MoCuAl$_{4}$ (space group P4/mmm), (101) face, 13.5 Å thick layer; DFT-HSE06 (remark: doubtful: it includes the strain energy of another functional's geometry); surface energy: 0.81 J/m2
Sn2O3 (space group C2/m); rVV10; mean electron mass: 0.34 m_e
Ba$_{3}$FeTa$_{2}$O$_{9}$ (space group P$\bar{3}$m1); SevenNet-l3i5 (machine-learned potential); shear modulus (Hill average): 39.72 GPa; Young's modulus (Hill average): 108.0 GPa; elastic constant C11: 209.1 GPa; elastic constant C12: 95.68 GPa; elastic constant C13: 79.71 GPa; elastic constant C33: 227.6 GPa
CaMgAl$_{4}$ (space group F$\bar{4}$3m), calcium-site strontium ($\mathrm{Sr_{Ca}}$), 1 in every 8 substituted; DFT-HSE06 (remark: doubtful: it includes the strain energy of another functional's geometry); substitution energy: 0.34 eV
Mg$_{2}$ScNbO$_{6}$ (space group R3), oxygen-site chlorine ($\mathrm{Cl_{O}}$) (site 1 of 2), 1 in every 24 substituted; DFT-HSE06; calculated widest gap near the Fermi level: 3.506 eV; calculated gap between filled and empty levels: 1.778 eV; net spin moment of the cell: 1 μB; largest spin moment on one atom: 0.497 μB
PtPd$_{6}$Au (space group P4/mmm), neutral palladium monovacancy ($\mathrm{V_{Pd}}$) (next to 2 Au, 8 Pd and 2 Pt), 32-atom simulation cell; HISS; density of states within about 0.4 eV of the Fermi level: 0.870 states/eV per atom
VSnS$_{2}$Se$_{2}$ (space group P$\bar{3}$m1), tin-site bismuth ($\mathrm{Bi_{Sn}}$), 1 in every 4 substituted; r2SCAN+D3(BJ); lattice constant a: 3.583 Å; lattice constant c: 11.99 Å; mean distance from the doped site to its 6 nearest neighbours: 2.669 Å; change in volume per atom: 1.650 %
AlIn$_{2}$B$_{3}$P$_{3}$Sb$_{3}$ (space group P31m); PET-OMAD-S (machine-learned potential); volume: 20.6 Å³/atom
Sn$_{6}$SiO$_{8}$ (space group I$\bar{4}$m2), tin-site lithium ($\mathrm{Li_{Sn}}$), 1 in every 12 substituted; DFT-PBEsol (remark: doubtful); net spin moment of the cell: 0.336 μB; largest spin moment on one atom: 0.024 μB
ScZrRuIr (space group F-43m); PET-OMAD-S (machine-learned potential); lowest optical phonon at the zone centre (negative if imaginary): 164.6 cm⁻¹
TiNb$_{3}$C$_{2}$N$_{2}$ (space group I4/mmm), niobium-site antimony ($\mathrm{Sb_{Nb}}$) (next to 2 C and 4 N), 1 in every 12 substituted; PBEsol+DMFT; largest lasting moment of a d shell in the paramagnet: 0.107 μB; largest instantaneous moment of a d shell: 1.637 μB
BaMgBiH (space group P4/nmm); EV93 (remark: doubtful); mean electronic relative permittivity: 10.04; long-wavelength refractive index (mean over directions): 3.169